Crystal & Space group & System & Theory & Remark & Result \\
\hline
Be₂Ge₂PSb₃ & C2 & - & r²SCAN & - & mean distance from Sb to its 4 nearest neighbours 2.548 Å \\
RhAg₈ & I4/mmm & - & r²SCAN & - & energy of formation 0.08 eV/atom \\
ScInAl₂N₄ & P3m1 & neutral aluminum monovacancy (site 3 of 4), 48-atom supercell & GGA-PBEsol & doubtful: the moment doesn't fit the electron count, so bands are partly filled on this k-mesh & net spin moment of the cell 2.774 μB; largest spin moment on one atom 0.538 μB \\
AgTlGeF₆ & P312 & - & r²SCAN & - & energy of formation -2.23 eV/atom \\
YScGa₂N₄ & P2/m & neutral nitrogen monovacancy (next to 3 Ga, 1 Sc and 2 Y), 32-atom supercell & r²SCAN & - & net spin moment of the cell 1 μB; largest spin moment on one atom 0.106 μB \\
ordered GaTe₀.₅Se₀.₅ & C2/m & nanosheet, number of layers: 2 & DFT-LDA & - & electron affinity 4.36 eV \\
Y₄Zn₃Al & R3̄m & (101̄0)-oriented surface, 5.8-Å-thick slab & r²SCAN & - & theoretical band gap 0.00 eV \\
Co₃Si & Pm3̄m & - & DFT-LDA & - & density of states within about 0.4 eV of the Fermi level 1.612 states/eV per atom; spin polarisation near the Fermi level -24.27 %; largest spin moment on one atom 0.385 μB \\
Ba2Sr2Se3Te & Pmmm & - & GGA-PBEsol & - & shear modulus (Hill average) 23.45 GPa; Young's modulus (Hill average) 58.78 GPa; energy of mixing from Ba4Se3Te and Sr4Se3Te in the Pmmm structure 34.02 meV/atom; Poisson's ratio (Hill average) 0.254; longitudinal speed of sound in a polycrystal 3.804 km/s; transverse speed of sound in a polycrystal 2.186 km/s \\
Mg₂CdSe₂Te & Cm & mercury substituting for cadmium, 1/6 substitution & r²SCAN & - & lattice constant a 7.525 Å; lattice constant b 13.13 Å; lattice constant c 7.092 Å; mean distance from the doped site to its 4 nearest neighbours 2.773 Å; change in volume per atom 0.114 % \\
Nb₄Ru₅Co & C2/m & (010)-oriented surface, 8.4-Å-thick slab & HSE & - & theoretical band gap 0.00 eV \\
NiAgZn4 & - & (100) film, about 13 Å thick ({001} on the underlying tetragonal axes) & r²SCAN & - & work function 3.76 eV \\
MnBiVO5 & P1 & Cr substituting for Mn, 1 in 4 & r2SCAN+rVV10 & - & net spin moment of the cell 1 μB; largest spin moment on one atom 4.295 μB \\
Zr2PdH2 & I4/mmm & (100) surface, 6.3 Å film & GGA-PBEsol & - & surface energy 1.94 J/m2 \\
NaLiCa₂In₂F₁₂ & P3 & - & GGA-PBEsol & doubtful & hole mass (harmonic mean over directions) 5.998 m_e \\
Y₂InSn₂ & P4/mbm & neutral tin monovacancy, 30-atom supercell, elemental reference states & HSE & doubtful: it includes the strain energy of another functional's geometry & defect formation energy 1.13 eV \\
Pt₃TeSe₅ & R3 & nanosheet, 1-layer & mBEEF & doubtful: it includes the strain energy of another functional's geometry & energy of formation -0.42 eV/atom \\
FeBi₂SnO₆ & P2₁/c & (010)-oriented surface, 12.0-Å-thick slab & HSE12s & - & largest spin moment on one atom 3.594 μB \\
Te₃As₄ & R3̄m & phosphorus substituting for arsenic (3-fold site), 1/16 substitution & r2SCAN+D3(BJ) & - & lattice constant a 3.964 Å; lattice constant c 39.36 Å; mean distance from the doped site to its 3 nearest neighbours 2.479 Å; change in volume per atom -0.456 % \\
Ni₃Sb₂As₂ & P2₁/c & (010)-oriented surface, 15.9-Å-thick slab & r2SCAN+rVV10 & - & surface energy 1.06 J/m2 \\
RhTeBr & C2/m & nanosheet, number of layers: 2 & r2SCAN+D3(BJ)-ATM & - & hole mass (harmonic mean over directions) 1.641 m_e \\
Y₅Ir₂ & C2/c & (001)-oriented surface, 10.6-Å-thick slab & r²SCAN & - & surface energy 1.26 J/m2 \\
CaMgIn & P4/nmm & - & rVV10 & doubtful & density of states within about 0.2 eV of the Fermi level 0.446 states/eV per atom \\
PtNiGe₂ & P2₁/m & (010)-oriented surface, 7.2-Å-thick slab & PET-OMat-S (machine-learned potential) & - & surface energy 1.13 J/m2 \\